rev-vdW-DF2 run on α-cristobalite SiO2(101) with a single-silanol density of 4.9 nm⁻², band of the twist of CH2 bonded to C and Mo (mixed with the rock of CH3 bonded to C; one mode per cell) at the reacting site after the step O-MoCl4* + BEt3 → O-MoEtCl3* + BEt2Cl (earlier: MoCl5 binds at O-H and loses Cl as HCl), cell area 1.6 nm² (remark: such values missed their lab check in r2SCAN+rVV10; the product may have lower forms) finished: harmonic wavenumber = 858 cm⁻¹
HSE06-D3//r2SCAN+rVV10 run on GeCl4 adsorbed on the clean m-HfO2(-111) surface, coverage 0.76 per nm², reacted: split into GeCl3 (on Hf and O) and Cl (on Hf), 1 Ge-Cl bond opened (remark: not checked against measurements; other products may be lower) finished: reactive adsorption energy relative to the gas-phase molecule (negative = exothermic) = -2.68 eV